formula, space group, method, result
CsNaNpF6, P-31c, r2SCAN, first-neighbor distance r(Np–F) 2.17 angstrom; first-neighbor distance r(Na–F) 2.31 angstrom; first-neighbor distance r(Cs–F) 3.03 angstrom
Hf6RuIn2, P-62m, r2SCAN, first-neighbor distance r(Hf–Ru) 2.65 angstrom; first-neighbor distance r(Hf–In) 3.03 angstrom
Yb2ScTaO6, P21/c, r2SCAN, first-neighbor distance r(Ta–O) 2.01 angstrom; first-neighbor distance r(Sc–O) 2.10 angstrom; first-neighbor distance r(Yb–O) 2.31 angstrom
Fr4HgBi2, R-3m, r2SCAN+rVV10, first-neighbor distance r(Hg–Bi) 2.75 angstrom; first-neighbor distance r(Fr–Bi) 3.89 angstrom; first-neighbor distance r(Fr–Hg) 4.02 angstrom
NaAmPO4, P3m1, r2SCAN, first-neighbor distance r(P–O) 1.52 angstrom; first-neighbor distance r(Na–O) 2.20 angstrom; first-neighbor distance r(Am–O) 2.42 angstrom
BaCrO4, I41/a, r2SCAN, first-neighbor distance r(Cr–O) 1.64 angstrom; first-neighbor distance r(Ba–O) 2.77 angstrom
CaRu2Sb2, I4/mmm, r2SCAN, first-neighbor distance r(Ru–Sb) 2.56 angstrom; first-neighbor distance r(Ca–Sb) 3.46 angstrom
Cr2Rh9Zn, P4/mmm, r2SCAN, first-neighbor distance r(Cr–Rh) 2.63 angstrom; NN Rh–Rh separation 2.66 angstrom; first-neighbor distance r(Rh–Zn) 2.67 angstrom
Hf2ZrTiN4, P2/m, r2SCAN, first-neighbor distance r(Hf–N) 2.22 angstrom; first-neighbor distance r(Ti–N) 2.23 angstrom; first-neighbor distance r(Zr–N) 2.26 angstrom
YRuIrGa2, I-4m2, r2SCAN, first-neighbor distance r(Ir–Ga) 2.44 angstrom; first-neighbor distance r(Ru–Ga) 2.44 angstrom; first-neighbor distance r(Y–Ru) 3.21 angstrom
LaPd2Cu3, Cmmm, r2SCAN, NN Cu–Cu separation 2.44 angstrom; first-neighbor distance r(Pd–Cu) 2.60 angstrom; first-neighbor distance r(La–Cu) 3.06 angstrom
Sr5Al2Si7, C2/m, r2SCAN, NN Si–Si separation 2.40 angstrom; first-neighbor distance r(Al–Si) 2.41 angstrom; first-neighbor distance r(Sr–Si) 3.18 angstrom
HfNb3Mn8, Cm, r2SCAN, NN Mn–Mn separation 2.41 angstrom; first-neighbor distance r(Nb–Mn) 2.86 angstrom; NN Nb–Nb separation 2.88 angstrom; first-neighbor distance r(Hf–Mn) 2.91 angstrom
KHgInF6, P-31c, r2SCAN, first-neighbor distance r(In–F) 2.09 angstrom; first-neighbor distance r(Hg–F) 2.32 angstrom; first-neighbor distance r(K–F) 2.67 angstrom
ScPuBr4, P-1, r2SCAN+rVV10, first-neighbor distance r(Sc–Br) 2.73 angstrom; first-neighbor distance r(Pu–Br) 2.94 angstrom
W2Rh3Ir3, P-6m2, r2SCAN, first-neighbor distance r(Rh–Ir) 2.70 angstrom; first-neighbor distance r(W–Ir) 2.70 angstrom; first-neighbor distance r(W–Rh) 2.70 angstrom